Simulation summary

1. amorphous InGaZnO4 slab bearing 6.9 OH per square nanometer of surface, band of the O-H stretch of OH bonded to Ga (one mode per cell) at the reacting site after the step O-Si(SiCl3)Cl2* + H2O → O-Si(SiCl3)Cl(OH)* + HCl (earlier: Si2Cl6 binds at O-H and loses Cl as HCl; SiCl3 = trichlorosilyl), cell covering 1.2 square nanometres: rev-vdW-DF2 (remark: such values missed their lab check in r2SCAN+rVV10; one small patch, and a learned potential made the glass; the product may have lower forms) harmonic wavenumber 3650 cm-1
2. α-cristobalite SiO2(101) with 4.9 single silanols per nm², band of the antisymmetric Si-Cl stretch of Cl bonded to Si (2 modes per cell) at the reacting site after the step O-SiMe3* + SiCl4 → O-SiCl3* + SiMe3Cl (earlier: SiMe3(NMe2) binds at O-H and loses NMe2 as HNMe2), 1.6 nm² cell: HSE06-D3(BJ) (remark: such values missed their lab check in r2SCAN+rVV10; the product may have lower forms) harmonic wavenumber (intensity-weighted mean) 616 cm-1
3. wurtzite gallium(III) nitride in No. 186, substitutional beryllium impurity at the gallium site, charge -1, C3v symmetry, local vibrational mode: the highest of 2, 2-fold degenerate, in a phonon gap: DFT (r2SCAN) (remark: its lab check passed, but had no case like this) harmonic wavenumber 477 cm-1
4. hydroxylated monoclinic HfO2(-111) with terminal and bridging OH densities of 2.3 and 2.3 nm⁻² respectively, band of the bend of OH bonded to two Hf (the 4th highest in wavenumber of 6 such; one mode per cell) at the reacting site after the step O-H* + TaCl5 → O-TaCl4* + HCl, cell covering 1.3 square nanometres: r2SCAN+rVV10 (remark: such values missed their lab check in r2SCAN+rVV10; the product may have lower forms) harmonic wavenumber 878 cm-1, harmonic wavenumber with D in place of H 647 cm-1